Compound; Space group; Method; Bulk modulus [GPa]
CaLaSe₂; P4/mmm, no. 123; DFT-PBEsol; 65